Simulation summary

Hf3Au2Al [Fd-3m]
functional: DFT-r2SCAN
formation energy: -0.45 eV atom⁻¹

ScMg2Au4Zn [R-3m]
functional: DFT-r2SCAN
formation energy: -0.57 eV atom⁻¹

Ta2Cr3Si [R-3m]
functional: DFT-r2SCAN
formation energy: -0.27 eV atom⁻¹

HfNbSnC [P-3m1, No. 164]
functional: DFT-r2SCAN
formation energy: -0.66 eV atom⁻¹

K2Zn6O7 [P42/mnm]
functional: DFT-r2SCAN
formation energy: -1.60 eV atom⁻¹

Mg5Rh [C2/m, No. 12]
functional: DFT-r2SCAN
formation energy: -0.22 eV atom⁻¹

As3Se2 [R-3m, No. 166]
functional: r2SCAN+rVV10
formation energy: -0.02 eV atom⁻¹

SrAu6Al [P4/mmm, No. 123]
functional: DFT-r2SCAN
formation energy: -0.41 eV atom⁻¹